DFT-LDA gives Y3In3AlGaN8 in Cm (remark: doubtful: the cell and its end members may not have kept one structure) an energy of mixing from Y3In3Al2N8 and Y3In3Ga2N8 in the Cm structure of -2.180 meV/atom.